Simulation summary

compound, symmetry, case, theory, remark, magnetic moment per atom [μB/atom]
VSnS₄, -, "nanosheet, on the lattice of VSnSe4", vdW-DF-cx, doubtful, 0.1
Hf2NbCr2C5, R3m, spins ferromagnetic, PBEsol, -, 0.3